We ran HSE06 on r2SCAN geometries on an O atom (bonded to 2 In and 2 Ga; 3.11 Å from the defect) at an O vacancy (charge 0; the missing O was bonded to 3 Ga; nearest metals Ga at 1.6 Å, Ga at 1.6 Å, Ga at 2.4 Å, Ga at 3.2 Å and Zn at 3.4 Å) in amorphous In-Ga-Zn oxide (In:Ga:Zn = 1:2:1) (remark: such values missed their lab check; a learned potential made the glass) and found that its nuclear quadrupole coupling constant C_Q of ¹⁷O is -3.43 MHz.
We ran B2GP-PLYP-D3(BJ)//ωB97X-D3(BJ) on gaseous SiEt2 (name: diethylsilicon) and found that its adiabatic electron affinity is 0.51 eV.
When CaAu2Ge2 [I4/mmm] (r2SCAN structure) is calculated with LAK, the mean Fermi velocity v$_{F}$ is 10.0 ×10⁵ m/s.
We ran BEEF-vdW on rescaled rev-vdW-DF2 geometries on the Si-terminated TaSi$_{2}$(10$\bar{1}$2) surface with one Si atom at 4.2 Å depth replaced by Cl (remark: the same calculation in rev-vdW-DF2 missed its lab check on pure metals) and found that its substitutional formation energy E$_{f}$ (μ_Cl from gaseous HCl minus 1/2 H$_{2}$, μ_Si from bulk solid Si) is 3.63 eV.
We ran HSE06 (relaxed in HSE06) on V_OH defect (one H inside an O vacancy) in a-In-Ga-Zn-O with In:Ga:Zn = 3:1:2 (Fermi level at the conduction band minimum, against ½O2 and ½H2) (remark: a learned potential made the glass; not checked against measurements; some of its traps are shallow in r2SCAN, and may ionise in a larger cell) and found that its std. dev. of formation energy over sites, q = -1 is 0.53 eV.
We ran PBEsol ΔSCF on r2SCAN geometries on an Al atom (bonded to 12 Ti at 2.84 to 3.14 Å; 4.1 Å into the electrode from the electrode's outer plane) in a stack of amorphous HfO2 between Ti3AlC(001) electrodes (remark: atoms' shifts narrowly missed their lab check; one small model of the interface; the stack's own moments are left out; the frozen core made Al's shifts 12% off in test molecules) and found that its Al 2p core-level shift relative to the mean binding energy inside the electrode is 0.00 eV, its Al 2p core-level shift in the initial-state approximation, referenced to the mean line inside the electrode is 0.00 eV and its final-state term of ΔE$_{B}$(Al 2p) relative to the mean E$_{B}$ in the electrode interior is 0.00 eV.
We ran r2SCAN ΔSCF on an In atom (neighbours O at 2.04, 2.11, 2.16 and 2.24 Å; H at 1.78 Å; nearest metal In at 3.09 Å; 1.78 Å from the defect) at interstitial H (charge -1; as H on metal; nearest metals In at 1.8 Å, Ga at 1.9 Å, Ga at 2.5 Å, Ga at 2.8 Å and In at 3.8 Å) in amorphous InGaZnO$_{4}$ quenched at 3 K/ps (remark: not checked against measurements; a learned potential made the glass; usually not the lowest form at this charge; includes a lasting rearrangement of the glass; without the cell's charged background, about 0.2 eV higher per unit of positive charge) and found that its ΔE$_{B}$(In 3d) with respect to the pristine-film In average is -0.14 eV.
When V_C near the interface of 4H-SiC with SiO$_{2}$ on both polar c-plane faces (3.8 Å into the 4H-SiC from interface 1, the Si face, (0001), of 4H-SiC against SiO2, at a site bonded to 4 Si) is calculated with r²SCAN (remark: one site in one model; shallow levels aren't counted), the lowest-formation-energy charge state with the Fermi level at the valence band edge of 4H-SiC is 2 e and the equilibrium defect charge with E$_{F}$ aligned to the bottom of the conduction band of 4H-SiC is -2 e.
We ran optB88-vdW//rev-vdW-DF2 on the rhodium (111) surface with adsorbed SiH (1.01 nm² cell) and found that its E$_{f}$ per adsorbate at 15.9 nm⁻² (average, referenced to SiH$_{4}$(g) and H$_{2}$(g)) is -0.69 eV.
When an O atom (bonded to 3 Ga; 3.73 Å from the defect) at an O vacancy holding two H (charge +2; as one H on metal and a hydroxyl; the missing O was bonded to 3 Ga; nearest metals Ga at 1.8 Å, Ga at 1.8 Å, Ga at 2.6 Å, Ga at 3.1 Å and Ga at 3.5 Å) in am-Ga$_{2}$O$_{3}$ is calculated with LAK on r2SCAN geometries (remark: such values missed their lab check; a learned potential made the glass), the nuclear quadrupole coupling constant C_Q of ¹⁷O is -4.53 MHz.
When an isolated 1.34 nm thick (010) slab of orthorhombic NiSi [Pnma, No. 62] (8 atomic layers, 300 K, current along [100]) is calculated with PBEsol on rescaled r2SCAN geometries (remark: not checked against measurements), the width-normalised Sharvin conductance G$_{Sh}$/W is 10.3 G₀/nm, the G$_{ballistic}$/A is 0.601 ×10¹⁵ S/m², the ratio of ballistic conductance per cross-sectional area to that of the bulk is 0.919 and the σ/σ$_{bulk}$ (same constant τ) is 0.651.
When splitting of chemisorbed SiH$_{3}$Cl into adsorbed SiH$_{3}$ and a chlorine adatom on Si-terminated CoSi$_{2}$(111) is calculated with rev-vdW-DF2, the r(Si···Cl) of the scissile bond in the transition structure is 2.31 Å, the absolute value of the transition-state imaginary frequency, frozen slab is 206 1/cm, the total net Bader charge of the adsorbed species in the TS geometry is -0.19 e and the ZPE correction to E$_{a}$,fwd is -0.03 eV.